Ba₂O₆PbW (space group C2/m, monoclinic) by a calculation of effective masses (r2SCAN on HSE06's structure, without spin-orbit coupling) -> r2SCAN-calculated average mh* 0.50 m_0, electron density-of-states effective mass 1.00 m_0, effective electron mass mn* in the direction of lowest mass 0.56 m_0, m*e along the heaviest axis 0.77 m_0, energy of the next band above the CBM at the same k-point, relative to the CBM 0.23 eV, hole DOS mass 0.95 m_0
O₃Rb₂Th (space group C2/m, monoclinic) by a calculation of effective masses (r2SCAN on HSE06's structure, without spin-orbit coupling) -> r2SCAN-calculated average mh* 4.53 m_0, electron density-of-states effective mass 0.50 m_0, effective electron mass mn* in the direction of lowest mass 0.48 m_0, m*e along the heaviest axis 0.53 m_0, energy of the next band above the CBM at the same k-point, relative to the CBM 1.54 eV, hole DOS mass 10.39 m_0